Crystal  Space group  System  Theory  Electric field gradient V_zz at the Ni site [10²¹ V/m²]  Asymmetry parameter of the electric field gradient at the nickel site  Quadrupole coupling of ⁶¹Ni [MHz]  Quadrupole resonance frequency of ⁶¹Ni [MHz]
Ni2Pt3  P4132  element: Ni  r²SCAN  -1.30  0.00  5.08  2.54